{"formula": "(V_N + 2H) defect near the interface of SiO2 on the polar surfaces of GaN", "case": "SiO2/GaN interface 1, gallium-polar (0001) orientation of the GaN, 1.3 Å into the GaN", "xc": "HSE", "remark": "one site in one model; the defect moves or rebonds away from this site; its depth differs with its charge", "net spin moment (charge state +1) [μB]": 0.00}
{"formula": "C interstitial near the nitrided SiO2/4H-SiC interface on the polar (0001) and (000-1) faces", "case": "5.9 Å into the 4H-SiC from interface 1, the Si face, (0001), of 4H-SiC against nitrided SiO2, bonded to 1 C + 2 Si at charge +2, bonded to 1 C + 3 Si at charge -2", "xc": "HSE", "remark": "one site in one model", "net spin moment (charge state 0) [μB]": 2, "length of the C atom's shortest bond, to C (charge state 0) [Å]": 1.370, "intrinsic atomic orbital (IAO) charge of the C atom (charge state 0) [e]": -0.64, "largest Hirshfeld spin of one atom, on C (charge state 0) [μB]": 0.56}
{"formula": "Mo_Al substitutional defect near the interface of amorphous Al2O3 on 1L MoS2", "case": "z = 5.0 Å into a-Al2O3 (z = 0 at interface 1), bonding neighbors: 4 O", "xc": "HSE06+D3(BJ)", "remark": "one site in one model", "net spin moment (charge state +1) [μB]": 2, "length of the Mo atom's shortest bond, to O (charge state +1) [Å]": 1.791, "intrinsic atomic orbital (IAO) charge of the Mo atom (charge state +1) [e]": 1.64, "largest Hirshfeld spin of one atom, on Mo (charge state +1) [μB]": 1.58}
{"formula": "C replacing O, plus added H, near the interface of an amorphous HfO2 layer on amorphous InGa3Zn2O8", "case": "6.8 Å deep in a-InGa3Zn2O8, measured from interface 2", "xc": "HSE", "remark": "one site in one model; its depth differs with its charge", "net spin moment (charge state +5) [μB]": 0.00}
{"formula": "Ga dangling bond (backed by two As and one O) with Si in place of the Ga near the interface of Al2O3 on Ga-terminated GaAs(001)", "case": "GaAs side of interface 2 with Al2O3 (lower GaAs(001) face, cation-terminated), distance 0.5 Å", "xc": "HSE", "remark": "one site in one model", "net spin moment (charge state +1) [μB]": 1, "length of the Si atom's shortest bond, to O (charge state +1) [Å]": 1.659, "intrinsic atomic orbital (IAO) charge of the Si atom (charge state +1) [e]": 0.67, "largest Hirshfeld spin of one atom, on Si (charge state +1) [μB]": 0.51}
{"formula": "V_P-O complex near the interface of Al2O3 on In-terminated InP(001)", "case": "interface 1 (cation-terminated upper (001) face of InP under Al2O3), 2.0 Å into InP", "xc": "HSE", "remark": "one site in one model", "net spin moment (charge state +1) [μB]": 0.00, "length of the O atom's shortest bond, to In (charge state +1) [Å]": 2.051, "intrinsic atomic orbital (IAO) charge of the O atom (charge state +1) [e]": -0.82}
{"formula": "C replacing O, plus added F, near the interface of an amorphous HfO2 layer on amorphous InGaZnO4", "case": "3.1 Å deep in a-InGaZnO4, measured from interface 1", "xc": "HSE", "remark": "one site in one model", "net spin moment (charge state +5) [μB]": 0.00}
{"formula": "interstitial H near the β-Ga2O3(010)/a-SiO2 interface", "case": "within amorphous SiO2, 1.6 Å off interface 2, attached to 1 O in charge state q = +1, to 1 Ga in charge state q = -1", "xc": "HSE", "remark": "one site in one model", "net spin moment (charge state +1) [μB]": 0.00, "length of the H atom's shortest bond, to O (charge state +1) [Å]": 1.034, "intrinsic atomic orbital (IAO) charge of the H atom (charge state +1) [e]": 0.40}
{"formula": "H_i near the Al2O3/In0.5Ga0.5As(110) interface", "case": "0.3 Å into the amorphous Al2O3 from interface 2, the lower (110) face of In0.5Ga0.5As against Al2O3, bonded to 1 As at charge +1, bonded to 1 Al + 1 Ga at charge -1", "xc": "HSE", "remark": "one site in one model", "net spin moment (charge state +1) [μB]": 0.00, "length of the H atom's shortest bond, to As (charge state +1) [Å]": 1.512, "intrinsic atomic orbital (IAO) charge of the H atom (charge state +1) [e]": -0.01}
{"formula": "Ti on Hf's site near the interface of monoclinic HfO2(001) on amorphous SiO2", "case": "site bonded to 7 O atoms, 0.8 Å on the monoclinic HfO2 side of interface 2", "xc": "HSE", "remark": "one site in one model", "net spin moment (charge state -2) [μB]": 0.00, "length of the Ti atom's shortest bond, to O (charge state -2) [Å]": 1.873, "intrinsic atomic orbital (IAO) charge of the Ti atom (charge state -2) [e]": 1.14}
{"formula": "N vacancy near the interface of a SiO2 layer on the polar faces of Al0.25Ga0.75N", "case": "3.2 Å inside Al0.25Ga0.75N from its N-polar (000-1) interface with SiO2 (interface 2), bonded to 2 Al and 2 Ga", "xc": "HSE", "remark": "one site in one model", "net spin moment (charge state +3) [μB]": 0.00, "shortest distance across the vacancy, Al-Ga (charge state +3) [Å]": 3.70}
{"formula": "niobium atom replacing tin in a free-standing 1T-SnS2 monolayer", "xc": "HSE", "remark": "such sites, shapes and spins missed their lab check", "net spin moment (charge +1) [μB]": 0.0, "distance from the Nb atom to its nearest neighbour, S (charge +1) [Å]": 2.33, "Bader charge of the Nb atom (charge +1) [e]": 2.09, "net spin moment (charge 0) [μB]": 1, "distance from the Nb atom to its nearest neighbour, S (charge 0) [Å]": 2.38, "Bader charge of the Nb atom (charge 0) [e]": 1.99}
{"formula": "monolayer puckered SnS (free-standing) containing Se_S", "xc": "HSE", "remark": "such sites, shapes and spins missed their lab check", "net spin moment (charge +2) [μB]": 0.0, "distance from the Se atom to its nearest neighbour, Sn (charge +2) [Å]": 2.62, "Bader charge of the Se atom (charge +2) [e]": -0.80, "net spin moment (charge +1) [μB]": 1, "distance from the Se atom to its nearest neighbour, Sn (charge +1) [Å]": 2.71, "Bader charge of the Se atom (charge +1) [e]": -0.84}
{"formula": "interstitial atom of Ti sitting inside the free-standing TiS3 monolayer", "xc": "HSE", "remark": "the same atoms are lower as another defect; the spin is unsure; may be a broken-symmetry spin state; such sites, shapes and spins missed their lab check", "net spin moment (charge 0) [μB]": 2}
{"formula": "O vacancy with added S near the amorphous Al2O3/amorphous InGaZnO4 interface", "case": "0.2 Å deep in a-InGaZnO4, measured from interface 1", "xc": "HSE", "remark": "one site in one model; the passivant doesn't stay bonded at the defect; its depth differs with its charge", "net spin moment (charge state +6) [μB]": 0.00, "length of the S atom's shortest bond, to O (charge state +6) [Å]": 1.504, "intrinsic atomic orbital (IAO) charge of the S atom (charge state +6) [e]": 1.72}
{"formula": "extra O atom at an interstitial site near the amorphous Al2O3/amorphous InGaZn4O7 interface", "case": "distance to interface 1 = 0.1 Å, in a-Al2O3, CN(O) = 2 at q = +2, CN(Al) = 2 and CN(Zn) = 3 at q = -2", "xc": "HSE", "remark": "one site in one model; its depth differs with its charge", "net spin moment (charge state +1) [μB]": 1, "length of the O atom's shortest bond, to O (charge state +1) [Å]": 1.306, "intrinsic atomic orbital (IAO) charge of the O atom (charge state +1) [e]": -0.40, "largest Hirshfeld spin of one atom, on O (charge state +1) [μB]": 0.48}
{"formula": "V_Ge near the SiO2/Si0.5Ge0.5(001) interface with Si0.5Ge0.5 coherently strained to Si", "case": "6.2 Å into Si0.5Ge0.5 from interface no. 2, site having 2 Ge and 2 Si atoms as bonding partners", "xc": "HSE", "remark": "one site in one model", "net spin moment (charge state -2) [μB]": 0.00, "shortest distance across the vacancy, Si-Ge (charge state -2) [Å]": 2.58}
{"formula": "O_i near the a-Al2O3/bixbyite In2O3(001) interface", "case": "0.0 Å into the amorphous Al2O3 from interface 2, bonded to 2 Al + 1 O at charge +2, bonded to 4 In at charge -2", "xc": "HSE", "remark": "one site in one model; the defect moves or rebonds away from this site", "net spin moment (charge state -2) [μB]": 0.00, "length of the O atom's shortest bond, to In (charge state -2) [Å]": 2.139, "intrinsic atomic orbital (IAO) charge of the O atom (charge state -2) [e]": -0.81}
{"formula": "O interstitial near the SiO2/Si3N4 interface", "case": "5.8 Å deep in a-SiO2 from interface 1, 1 O + 1 Si bonded in charge state 0, 2 Si bonded in charge state -2", "xc": "HSE", "remark": "one site in one model; its depth differs with its charge", "net spin moment (charge state -1) [μB]": 1, "length of the O atom's shortest bond, to Si (charge state -1) [Å]": 1.678, "intrinsic atomic orbital (IAO) charge of the O atom (charge state -1) [e]": -0.55, "largest Hirshfeld spin of one atom, on O (charge state -1) [μB]": 0.86}
{"formula": "one Se atom on free-standing h-BN monolayer with a four-atom pore (one N plus its three neighbours removed) lined by 6 substitutional O", "case": "at the transition state for permeation", "xc": "rev-vdW-DF2 on r2SCAN+rVV10 geometries", "net spin moment [μB]": 2}
{"formula": "an N dangling bond (backed by two Si and one Ga) with added F near the interface of Si3N4 on the polar faces of Al0.25Ga0.75N", "case": "1.4 Å into the amorphous Si3N4 from interface 1, the metal face, (0001), of Al0.25Ga0.75N against Si3N4", "xc": "HSE", "remark": "one site in one model; the passivant doesn't stay bonded at the defect; the defect moves or rebonds away from this site", "net spin moment (charge state -1) [μB]": 1, "length of the F atom's shortest bond, to Si (charge state -1) [Å]": 1.613, "intrinsic atomic orbital (IAO) charge of the F atom (charge state -1) [e]": -0.56, "largest Hirshfeld spin of one atom, on N (charge state -1) [μB]": 0.75}
{"formula": "V_O near the interface of nitrided SiO2 on Si(001)", "case": "z = 2.7 Å into a-SiO2 (z = 0 at interface 1), bonding neighbors: 2 Si", "xc": "HSE", "remark": "one site in one model", "net spin moment (charge state +2) [μB]": 0.00, "shortest distance across the vacancy, Si-Si (charge state +2) [Å]": 3.73}
{"formula": "osmium atom replacing platinum in a free-standing 1T-PtS2 monolayer", "xc": "HSE", "remark": "such sites, shapes and spins missed their lab check", "net spin moment (charge +1) [μB]": 3, "distance from the Os atom to its nearest neighbour, S (charge +1) [Å]": 2.38, "Bader charge of the Os atom (charge +1) [e]": 1.21, "net spin moment (charge 0) [μB]": 2, "distance from the Os atom to its nearest neighbour, S (charge 0) [Å]": 2.39, "Bader charge of the Os atom (charge 0) [e]": 1.09}
{"formula": "O vacancy near the HfO2/SiO2/Si0.75Ge0.25(001) interface (Si0.75Ge0.25 strained to Si)", "case": "depth 2.5 Å into a-SiO2 above interface 1, the upper Si0.75Ge0.25(001) face, bonded to 2 Si", "xc": "HSE", "remark": "one site in one model", "net spin moment (charge state 0) [μB]": 0.00, "shortest distance across the vacancy, Si-Si (charge state 0) [Å]": 2.49}